* gallium(III) nitride, Pt incorporated on the Ga sublattice (Pt_Ga), charge -1, spin 1, about C3v symmetry, nucleus: N with 4 Ga at 1.93 to 1.96 Å, 4.96 Å from the atom with the most spin, mean of 6 alike: hybrid DFT (HSE06) ¹⁴N A-tensor eigenvalue of smallest magnitude 1.67 MHz, intermediate-magnitude principal value of the ¹⁴N hyperfine tensor 1.67 MHz, largest-magnitude principal value of the ¹⁴N hyperfine tensor 2.45 MHz, part of the ¹⁴N hyperfine constant a_iso due to core-electron spin polarization -0.20 MHz
* RuAl(110)-supported Bi_3 cluster (bare support), most stable configuration found, no reaction with the surface: r²SCAN+rVV10 (remark: this method missed its lab check; the program warned about an electronic state; the slab's magnetism may be an artefact) E_b/n relative to isolated adatoms (positive = attractive) 0.04 eV, adatom detachment energy (one atom, final state an isolated adatom) 0.07 eV, energy released per atom on forming the adsorbed cluster from free gas-phase atoms (positive if exothermic) 3.90 eV